Computed values

CO on Ge(111) terminated by one H atom per surface Ge atom, 0.80 intact molecules per nm²
functional: r²SCAN+rVV10
shortest adsorbate-surface C(ads)···H(surf) contact (non-bonded): 2.90 Å
largest adsorption-induced change in C-O bond length: 0.000 Å